| Formula | Space group | Functional | Result |
|---|---|---|---|
| AuAg3Ca4 | Pmm2 | r²SCAN | DOS at the Fermi level (SOC included) 0.61 per eV per atom |
| Ta3ULi2N6 | C2/m | r²SCAN | DOS at the Fermi level (SOC included) 0.28 per eV per atom |
| Ba3InAlSn2 | Imm2 | r²SCAN | DOS at the Fermi level (SOC included) 0.36 per eV per atom |
| Y6RhAu5 | Immm | r²SCAN | DOS at the Fermi level (SOC included) 0.58 per eV per atom |
| K3Pu2ZrSe6 | C2/m | r2SCAN+rVV10 | DOS at the Fermi level (SOC included) 0.45 per eV per atom |
| ZnAuPdSr | R3m | r²SCAN | DOS at the Fermi level (SOC included) 0.32 per eV per atom |
| Hf4CaN5 | R-3m | r²SCAN | DOS at the Fermi level (SOC included) 0.26 per eV per atom; cohesion energy calculated with SO coupling 6.87 eV atom⁻¹ |
| Ca3AgAu4 | P4/mmm | r²SCAN | DOS at the Fermi level (SOC included) 0.43 per eV per atom |
| Ba3Pd4Sn2 | C2/m | r²SCAN | DOS at the Fermi level (SOC included) 0.57 per eV per atom |
| GaAu2Sc | P63/mmc | r²SCAN | DOS at the Fermi level (SOC included) 0.52 per eV per atom |
| ordered TaSe1.5S0.5 | P-6m2 | r2SCAN+rVV10 | DOS at the Fermi level (SOC included) 0.50 per eV per atom |
| Ta2FeB2 | Cmmm | r²SCAN | DOS at the Fermi level (SOC included) 0.20 per eV per atom; cohesion energy calculated with SO coupling 7.08 eV atom⁻¹ |
| TaV2Ru | F-43m | r²SCAN | DOS at the Fermi level (SOC included) 0.57 per eV per atom; cohesion energy calculated with SO coupling 6.01 eV atom⁻¹ |
| PdMo4Ta5 | P4/mmm | r²SCAN | DOS at the Fermi level (SOC included) 0.62 per eV per atom |
| BiY6Se4 | Cmcm | r2SCAN+rVV10 | DOS at the Fermi level (SOC included) 0.55 per eV per atom |
| Cu2HgI5 | P1 | r2SCAN+U+rVV10 | DOS at the Fermi level (SOC included) 0.48 per eV per atom |
| TiU2Tl3Se6 | C2/m | r2SCAN+rVV10 | DOS at the Fermi level (SOC included) 0.29 per eV per atom |
| AlNi5Sb | P4/mmm | r²SCAN | DOS at the Fermi level (SOC included) 0.34 per eV per atom |
| BiPd9Mg2 | P4/mmm | r²SCAN | DOS at the Fermi level (SOC included) 0.81 per eV per atom |
| TiAgAu | P4/nmm | r²SCAN | DOS at the Fermi level (SOC included) 0.45 per eV per atom |
| BiRh3Te | Pmc21 | r²SCAN | DOS at the Fermi level (SOC included) 0.63 per eV per atom |
| AuPtLaCa | Amm2 | r²SCAN | DOS at the Fermi level (SOC included) 0.63 per eV per atom |
| Ru3TaY2 | Cmmm | r²SCAN | DOS at the Fermi level (SOC included) 0.28 per eV per atom; cohesion energy calculated with SO coupling 6.08 eV atom⁻¹ |
| BiMg5Sb2 | Immm | r2SCAN+rVV10 | DOS at the Fermi level (SOC included) 0.20 per eV per atom |